Simulation summary

compound  space group  case  theory  mass that it can give off as HBr [%]
(C2H6SBr)2(TeBr6)  P-1, triclinic  species: HBr, start: crystal  r2SCAN+D4  72.6